Simulation summary

| compound | symmetry | system | functional | remark | result |
|---|---|---|---|---|---|
| the gas-phase reaction [SrF2]2 → 2 SrF2 | - | - | ωB97M-V//PBE0-D3(BJ) | not checked against measurements | dissociation enthalpy at 298 K 276.7 kJ/mol; Gibbs energy of reaction at 298 K and 1 bar 223 kJ/mol; Gibbs energy of reaction at 500 K and 1 bar 187 kJ/mol; Gibbs energy of reaction at 700 K and 1 bar 152 kJ/mol |
| monoclinic P21/c ZrO2 co-doped with Ga (3.12%) and Ta (3.12%) on the cation sublattice | - | fully relaxed, single Zr30GaTaO64 SQS | GGA-PBEsol | not checked against measurements | shortest edge of the pseudocubic cell 5.116 Å; middle edge of the pseudocubic cell 5.189 Å; longest edge of the pseudocubic cell 5.296 Å |
| Ni2HfSi2 | I4/mmm | crystal structure from r2SCAN | HSE | - | mean Fermi velocity 7.81 ×10⁵ m/s |
| a free-standing (110) film of 5 cation layers cut from tetragonal (P42/nmc) ZrO2 | - | indexed on a 3.6 × 3.6 × 5.2 Å cell, bare, held to its symmetry | HSE06 on r²SCAN+rVV10 geometries | this method missed its lab check; keeps its phase only while its symmetry is held; the k-mesh can miss a band edge | ionisation energy (from the bulk band edge, mean of both faces) 8.83 eV |
| AlMe2Cl adsorbed on Si0.5Ge0.5(100)-(2×1), with one Cl on each dimer atom | - | coverage 0.82 per nm², intact | HSE06-D3//r²SCAN+rVV10 | not checked against measurements; one random arrangement of the alloy; counts from the monomer, though the vapour can be largely dimers; at best metastable, as a reacted form is lower in r2SCAN+rVV10 | adsorption energy (negative if bound) -0.58 eV |
| gas-phase reaction Rh2Cl2(PF3)4 → 2 RhCl(PF3)2 | - | - | CCSD(T)//PBE0-D3(BJ) | not checked against measurements | dissociation enthalpy at 298 K 237.9 kJ/mol |
| the gas-phase reaction Ga(NiPr2)3 → GaH(NiPr2)2 + iPrN=CMe2 | - | - | transition-state theory on ωB97M(2)//PBE0-D3(BJ) | not checked against measurements | log10 of the high-pressure rate constant in s⁻¹ (200 °C) -4.8; log10 of the high-pressure rate constant in s⁻¹ (300 °C) -1.7; log10 of the high-pressure rate constant in s⁻¹ (400 °C) 0.5 |
| single gas-phase pair of neutral Sb atoms | - | spin-polarized (unrestricted), lowest state found | scalar-relativistic r²SCAN | - | net number of unpaired spins (2.4 Å apart) 0.00 |
| corundum (Al2O3) | - | vacancy–C defect pair (V_Al–C_Al), charge +3, spin 5/2, about C1 symmetry, nucleus: Al with 6 O at 1.91 to 1.93 Å, part of the defect, 3.69 Å from the atom with the most spin | HSE | - | quadrupole coupling eQVzz/h of ²⁷Al 3.19 MHz; field-gradient asymmetry η 0.01; net spin on the atom (in its Voronoi cell) -0.001 electrons |
| interstitial molecular H2 in amorphous In-Ga-Zn-O with In:Ga:Zn of 1:1:4 | - | averaged over sites neighbouring voids | HISS | a learned potential made the glass; not checked against measurements | lowest single-hop barrier (charge 0, from H2 to one H on metal and a hydroxyl) 0.51 eV; lowest single-hop barrier (charge 0, H2 moves to another place) 0.89 eV |
| amorphous indium gallium zinc oxide with an atomic ratio of In:Ga:Zn = 1:1:2 | - | O atom (bonded to 3 Zn; to 4 Zn without the defect; 3.51 Å from the defect) at an O vacancy holding two H (charge 0; as two H on metals; the missing O was bonded to 3 In and 1 Zn; nearest metals In at 2.1 Å, Zn at 2.3 Å, In at 2.5 Å, In at 2.6 Å and Zn at 3.4 Å) | LAK on r²SCAN geometries | such values missed their lab check; a learned potential made the glass; includes a lasting rearrangement of the glass | quadrupole coupling C_Q of ¹⁷O 3.44 MHz |
| Si(111) with every top Si atom bearing a single H | - | etch step (*Si)GeI3 + H(g) → *Si• + GeHI3(g) (H• breaking the last Ge-Si back bond, from the Ge side), periodic surface cell, 1.15 nm² in area | r²SCAN+rVV10 | this method missed its lab check on barriers; semilocal DFT tends to lower or remove radicals' barriers | activation barrier (from the adsorbed state) 0.20 eV; transition-state energy (relative to the separated reactants) 0.10 eV |
| amorphous In-Ga-Zn oxide (In:Ga:Zn = 10:1:1) | - | O atom (neighbours In at 2.09 Å (which has 5 O), In at 2.10 Å (5 O), In at 2.21 Å (6 O); 2.7 Å from the defect) at an O vacancy holding one H (charge +1; as H on metal; the missing O was bonded to 3 In and 1 Zn; nearest metals In at 2.1 Å, In at 2.2 Å, Zn at 2.4 Å, In at 2.8 Å and In at 3.4 Å) | r²SCAN | not checked against measurements; a learned potential made the glass; without the cell's charged background, about 0.2 eV higher per unit of positive charge; with the core hole its sign may differ | initial-state O 1s binding-energy shift (relative to its element's mean in the defect-free film) -0.06 eV; initial-state O 1s binding-energy shift (relative to the same atom without the defect) 0.38 eV |
| NiBr2 | R-3m | - | rev-vdW-DF2 | not checked against measurements; open d shells are described poorly without a U | harmonic free energy of formation at 200 °C (from solid Ni and Br2 gas at 1 bar) -0.323 eV/atom; harmonic free energy of formation at 300 °C (from solid Ni and Br2 gas at 1 bar) -0.271 eV/atom; harmonic free energy of formation at 400 °C (from solid Ni and Br2 gas at 1 bar) -0.220 eV/atom |
| reactant complex of the gas-phase reaction Ru(C2H5)Cp(CO)2 + Si(OH)(CH3)(OSiH3)2 → Ru(OSi(CH3)(OSiH3)2)Cp(CO)2 + C2H6 | - | singlet; second reactant: a molecular model of a silanol beside a methyl; surface modeled: a low-k organosilicate | r²SCAN-D4//ωB97X-D3(BJ) | not checked against measurements | enthalpy at 298 K relative to the separated reactants -27.0 kJ/mol |
| tetragonal PbTiO3(001) film (space group P4mm) between two short-circuited SrO-terminated SrMoO3(001) electrodes | - | 17 cation planes thick, ending in TiO2, cubic perovskite SrMoO3 strained to fit the film, abrupt single-domain model, at the interface that the polarization points toward | r²SCAN+rVV10 | not checked against measurements | areal density of contacts from the film's Ti to the electrode's Sr 26.6 per nm²; shortest length of contacts from the film's Ti to the electrode's Sr 3.35 Å; mean length of contacts from the film's Ti to the electrode's Sr 3.35 Å; areal density of contacts from the film's Pb to the electrode's Sr 6.6 per nm²; shortest length of contacts from the film's Pb to the electrode's Sr 3.85 Å; mean length of contacts from the film's Pb to the electrode's Sr 3.85 Å |
| amorphous indium gallium zinc oxide with an atomic ratio of In:Ga:Zn = 5:1:6 | - | O atom (bonded to 2 In and 1 Ga; 1.63 Å from the defect) at an O vacancy holding two H (charge +2; as one H on metal and a hydroxyl; the missing O was bonded to 3 In; nearest metals In at 2.0 Å, In at 2.3 Å, In at 2.6 Å, In at 2.9 Å and In at 3.3 Å) | r²SCAN | such values missed their lab check; a learned potential made the glass | quadrupole coupling C_Q of ¹⁷O 3.74 MHz; field-gradient asymmetry η 0.50 |
| gas-phase reaction InCl2(OH)⁻ → InCl2⁻ + OH | - | - | ωB97M-V//ωB97X-D3(BJ) | not checked against measurements | dissociation energy at 0 K 2.26 eV |
| gaseous TaEtCl4 | - | name: tetrachloro(ethyl)tantalum | ωB97M-V//ωB97X-D3(BJ) | - | change in the cation's energy on relaxing from the neutral's geometry -1.55 eV; change in the anion's energy on relaxing from the neutral's geometry -0.29 eV |
| wurtzite Al0.67Sc0.33N containing 12.5 at.% yttrium relative to total cations | - | fully relaxed, single Al26Sc16Y6N48 SQS | HSE | - | longitudinal sound speed along c at open circuit 8.07 km/s |
| the gas-phase reaction GeCl3(NMe2) → GeCl2(NMe2) + Cl | - | - | ωB97M(2)//PBE0-D3(BJ) | - | bond dissociation enthalpy at 298 K 375.1 kJ/mol |
| decomposition of surface-bound MoO(C2H5)F3 to surface-bound MoO(C2H4)F3 and hydrogen adatom on Mo(110) | - | - | RPBE//rev-vdW-DF2 | this method puts whole depositions too far uphill | reaction energy (each species adsorbed separately) -0.42 eV |
| metathesis reaction SiF4 + Al(CH3)3 → SiF3CH3 + Al(CH3)2F in the gas phase | - | - | transition-state theory with Eckart tunneling on ωB97M-V//ωB97X-D3(BJ) | not checked against measurements | log10 of the rate constant in cm³ molecule⁻¹ s⁻¹ (100 °C, high-pressure limit) -18.4; log10 of the rate constant in cm³ molecule⁻¹ s⁻¹ (200 °C, high-pressure limit) -17.5; log10 of the rate constant in cm³ molecule⁻¹ s⁻¹ (300 °C, high-pressure limit) -16.9; log10 of the rate constant in cm³ molecule⁻¹ s⁻¹ (400 °C, high-pressure limit) -16.4 |
| GaAs | F-43m | interstitial Zn at the Ga core of the 90° Shockley partial, Burgers vector 1/6⟨112⟩, line along ⟨110⟩, glide plane (111), core structure: glide set, with the double-period reconstruction, one defect per 16.0 Å of line | r²SCAN | this method missed its lab check in Si; includes the potential of a charged line, which depends on the cell | binding energy to the dislocation (positive if they attract, Fermi level 0.21 eV above the valence band) 1.48 eV; binding energy to the dislocation (positive if they attract, Fermi level 0.82 eV above the valence band) 1.30 eV |
| SnAgSc | P-62m | crystal structure from r2SCAN | PBEsol + Boltzmann transport with a constant mean free path | the same calculation in r2SCAN missed its lab check; so anisotropic that a polycrystal's value can lie far from the mean | apparent carrier density from the size of the mean Hall coefficient at 295 K 0.639 ×10²² cm⁻³; Hall mobility at 295 K per nm of mean free path 1.59 cm²/(V s) |
| amorphous SiO2 with 4.1 OH per nm² | - | tricarbonyl(2,3-dimethylbutadiene)ruthenium adsorbed on a full inhibitor layer of (dimethylamino)trimethylsilane (bound by SiMe3(NMe2) + H* → SiC3H9* + C2H7N; 2.8 per nm²), 1.45 nm² cell | ωB97M-V//r²SCAN+rVV10 | not checked against measurements; one patch of a glass that a learned potential made; the slab has a lower form | molecular adsorption energy (negative if bound) -0.64 eV |
| Ru substituting for Si at the (112)[1-10] symmetric tilt grain boundary in C11b MoSi2 | - | 1.22 solute atoms per nm² | r²SCAN | - | shortest Ru-Si distance 2.29 Å; shortest Ru-Mo distance 2.62 Å; Bader charge of the Ru solute -0.61 e; expansion normal to the boundary, relative to the clean one 0.01 Å |
| Si(OSiH3)(OH)2–OSiH3 + H3O⁺(aq) (Si–O acid hydrolysis, SiO2 cluster model) | - | explicit solvation by 3 further H2O, 1 mol dm⁻³ etchant, by an associative mechanism | B3LYP-D4/C-PCM | this method missed its lab check; probably too high, as the hydronium must stay beside the bond | Gibbs energy rise at 25 °C (between the two points that set ωB97M-V's barrier) 96.6 kJ/mol |
| CH2C(C)CCH on the Ru/Si-terminated CsCl-type RuSi(110) surface | - | - | rev-vdW-DF2 | this method missed its lab check | formation energy (against CH4(g) and H2(g)) 7.28 eV |
| diamond-cubic Ge | - | Ti in an interstitial position, total spin moment of 2 μB in the +2 charge state and 3 μB in the +1 charge state | HSE | such energies were too low in their lab check | vertical emission energy if radiative (electron capture at charge +2) 0.60 eV; vertical photoionization energy (electron release from charge +1) 0.71 eV; vertical emission energy if radiative (hole capture at charge +1) 0.08 eV; vertical photoionization energy (hole release from charge +2) 0.19 eV |
| low-density a-InGaZnO4 (ρ = 4.75 g/cm³) | - | In atom (bonded to 4 O; 3.31 Å from the defect) at interstitial H (charge -1; as H on metal; nearest metals In at 1.8 Å, Ga at 2.7 Å, Zn at 2.8 Å, Ga at 3.1 Å and In at 3.3 Å) | LAK on r²SCAN geometries | such values missed their lab check, which had only other elements; a learned potential made the glass; usually not the lowest form at this charge | quadrupole coupling C_Q of ¹¹⁵In 218 MHz |
| anatase TiO2:Sc,Sb (2 Sc and 2 Sb at Ti sites, 8-formula-unit cell) | - | most favorable arrangement found, no external stress | r²SCAN+rVV10 | this method missed its lab check; these methods wrongly put other TiO2 phases below rutile | energy relative to the rutile phase 80.1 meV per formula unit |